PBEsol run on (-111) facet of monoclinic HfO2 hydroxylated to 2.3 terminal and 2.3 bridging OH sites per nm², band of the antisymmetric Hf-O stretch of O bonded to three Hf (mixed with the skeletal bend at Hf bonded to seven O; one mode per cell) at the reacting site after the step O-H* + HfI4 → O-HfI3* + HI, slab model with a cell area of 1.3 nm² (remark: not checked against measurements; the product may have lower forms; rough, from few k-points) finished: infrared intensity per cell, sum of the two in-plane polarizations = 440 km/mol
rev-vdW-DF2 run on otherwise H-passivated (110) surface of Si, band of the bend of SiH bonded to two Cl and Si (the higher in wavenumber of 2 such; one mode per cell) at the reacting site after the step SiHCl3(g) → SiHCl2* + Cl* (at two bonded surface atoms (bare Si and bare Si)), slab model with a cell area of 1.3 nm² (remark: not checked against measurements; the product may have lower forms) finished: IR intensity per cell with the field normal to the surface = 2.0 km/mol
PBEsol run on α-cristobalite SiO2(101) with 4.9 single silanols per nm², band of the symmetric Si-H stretch of SiH2 bonded to I and O (one mode per cell) at the reacting site after the step O-H* + SiH2I2 → O-SiH2I* + HI, 1.6 nm² cell (remark: not checked against measurements; the product may have lower forms; rough, from few k-points) finished: infrared intensity per cell, sum of the two in-plane polarizations = 50 km/mol
rev-vdW-DF2 run on β-Si3N4(0001) with NH2 and NH coverages of 6.0 and 6.0 nm⁻², band of the N-H stretch of hydrogen-bonded NH bonded to two Si (one mode per cell) at the reacting site after the step N-H* + SiH3(NiPr2) → N-SiH3* + HNiPr2, slab model with a cell area of 1.5 nm² (remark: not checked against measurements; the product may have lower forms) finished: IR intensity per cell with the field normal to the surface = 35 km/mol
rev-vdW-DF2 run on clean Mo(110), band of the up-and-down vibration of H bonded to three Mo (mixed with the in-plane vibration of H bonded to three Mo; 2 modes per cell) at the reacting site after the step H2 → H* + H* (H2 dissociates at a bond to H), slab model with a cell area of 1.1 nm² (remark: not checked against measurements; the product may have lower forms) finished: IR intensity per cell with the field normal to the surface = 0.6 km/mol
PBEsol run on otherwise H-passivated (110) surface of Ge, band of the rock of AsH2 bonded to Ge (mixed with the wag of AsH2 bonded to Ge; one mode per cell) at the reacting site after the step AsH3(g) → AsH2* + H* (at two bonded surface atoms (bare Ge and bare Ge)), slab model with a cell area of 1.4 nm² (remark: not checked against measurements; the product may have lower forms) finished: IR intensity per cell with the field normal to the surface = 0.0 km/mol
PBEsol run on (0001)-oriented α-Al2O3 with a hydroxylated surface (15.3 bridging OH sites/nm²), band of the O-H stretch of hydrogen-bonded OH bonded to two Al and Hf (2 modes per cell) at the reacting site after the step O-H* + HfCl4 → O-HfCl3* + HCl, slab model with a cell area of 1.4 nm² (remark: not checked against measurements; the product may have lower forms; rough, from few k-points) finished: infrared intensity per cell, sum of the two in-plane polarizations = 2100 km/mol
PBEsol run on clean Si0.25Ge0.75(001)-2×1, band of the bend of SiH bonded to two Ge and Si (2 modes per cell) at the reacting site after the step SiH4(g) → SiH3* + H* (at the two atoms of one dimer (bare Si and bare Si)), slab model with a cell area of 2.5 nm² (remark: not checked against measurements; the product may have lower forms; rough, from few k-points) finished: infrared intensity per cell, sum of the two in-plane polarizations = 760 km/mol